Simulation summary

DFT-r2SCAN gives the (10-14) surface of ScAl2CON in R-3m a valence band maximum below the vacuum level of 3.9 eV.

r2SCAN+rVV10 gives BaYAgSe3 in Cmcm a bulk modulus B of 51 GPa.